At the LAK on r²SCAN geometries level, a Zn atom (neighbours O at 1.97, 1.97, 1.98 and 2.03 Å; nearest metal Ga at 2.91 Å; 4.94 Å from the defect) at an O vacancy (charge +1; the missing O was bonded to 1 In, 1 Ga and 1 Zn; nearest metals Ga at 1.8 Å, Zn at 1.9 Å, In at 2.4 Å, Zn at 3.3 Å and Zn at 3.4 Å) in amorphous In-Ga-Zn-O (In:Ga:Zn = 2:1:2) (remark: a learned potential made the glass; this form is never the stable one in HSE06) shows a net s spin on the atom (in its PAW sphere) of 0.004 electrons, a net p spin on the atom (in its PAW sphere) of 0.003 electrons and a net d spin on the atom (in its PAW sphere) of 0.003 electrons. At the HSE06+rVV10 on r²SCAN+rVV10 geometries level, one Al atom on suspended single-layer 1T-PtS$_2$ with a closest-spaced pair of V_S, one per face (remark: not checked against measurements; the empty opening is metastable; leaving the opening costs more; a lower state that displaces an atom of the sheet isn't counted) shows a barrier to pass through the sheet from its deepest site of 1.33 eV. At the a mean-field microkinetic model on RPBE//rev-vdW-DF2 (worse than guessing on published processes) level, thermal ABC-type ALD of NiSi (A = NiCl$_2$, B = Si$_2$Cl$_6$, C = H$_2$) on Ni/Si-terminated NiSi(111) (doses: 10 Pa for 2 s then 100 Pa for 10 s then 100 Pa for 10 s, with 5 s purges) (remark: this model missed its lab check; growth from the precursor alone may be false; self-limited growth, off the film's composition; not yet steady) shows a net Ni growth per cycle (100 °C) of 0.38 atoms/nm² and a net Si growth per cycle (100 °C) of 0.00 atoms/nm². At the rev-vdW-DF2 level, Si$_2$H$_6$* + Br* → SiH$_3$SiH$_2$* + HBr* on Si-terminated tetragonal MoSi$_2$(112) (remark: a lower path, on which other bonds change too, may exist) shows a Si-H distance in the transition state (breaking bond) of 1.81 Å, a H-Br distance in the transition state (forming bond) of 1.84 Å, a magnitude of the transition state's imaginary frequency (rigid slab) of 652 cm-1, a net Bader charge on the adsorbate in the transition state of -0.33 e and a zero-point correction to the forward barrier of -0.10 eV. According to RPBE, the rock-salt TiN(001) / L12 Al3Sc(111) junction (listed from the bottom up, matched at 10:3 surface cells, strained by up to 1.8%, close-packed rows parallel) (remark: the same calculation in r2SCAN missed its lab check; an idealized interface) has a work of adhesion (between the lower TiN and the upper Al3Sc) of 0.86 J/m². At the HSE06-D3(BJ)//r²SCAN+rVV10 level, the reaction NH3(g) → NH2* + H* (dissociative adsorption) at the two atoms of one dimer (bare Si and bare Si) on otherwise Cl-covered Si(001)-2×1 (2.36 nm² cell) (remark: its k-points omit Γ, so the gap may be too wide) shows a calculated gap of the thin slab with its surface states (before the step) of 1.56 eV, a highest occupied level of the slab (before the step, relative to vacuum) of -6.32 eV, a lowest unoccupied level of the slab (before the step, relative to vacuum) of -4.76 eV, a calculated gap of the thin slab with its surface states (at the transition state) of 2.13 eV and a calculated gap of the thin slab with its surface states (with the products adsorbed) of 2.27 eV. According to ωB97X-D3(BJ), the gas-phase protolysis Ir(EtCp)(cod) + HCOOH → Ir(HCOO)(cod) + EtCpH (EtCpH: 1-ethylcyclopentadiene, cod: 1,5-cyclooctadiene) has a Ir-C distance (reacting bond in the first reactant) of 2.21 Å, a Ir-C Mayer bond order (reacting bond in the first reactant) of 1.95, a Hirshfeld charge on the Ir in the first reactant of 0.19 e, a H-O distance (reacting bond in the second reactant) of 0.97 Å and a H-O Mayer bond order (reacting bond in the second reactant) of 0.95. At the dielectric-dependent range-separated hybrid r²SCAN level, ruthenium ad-atom on a single freestanding sheet of 2H-phase MoS$_2$ shows a most stable charge with Fermi level in mid gap of 0.00 e, a highest stable charge of 1 e and a lowest stable charge of -1 e.